Simulation summary

According to transition-state theory on HSE06-D3(BJ)//r2SCAN+rVV10, the reaction O-H* + CoCp2 → O-Co(C5H5)* + CpH (CoCp2 = bis(cyclopentadienyl)cobalt) at a full inhibitor layer of (dimethylamino)trimethylsilane (bound by SiMe3(NMe2) + H* → SiC3H9* + C2H7N; 2.8 per nm²), less one molecule per cell, on non-crystalline SiO₂ with 4.1 surface OH groups per square nanometer (1.45 nm² cell, gas at 10 Pa) (remark: not checked against measurements; its electronic state is in doubt; one patch of a glass that a learned potential made; the slab has a lower form; with estimated vibrations) has a Arrhenius activation energy of desorption of the gaseous product (250 °C) of 0.61 eV and a log10 of the rate constant of desorption of the gaseous product in s⁻¹ (250 °C) of 12.8.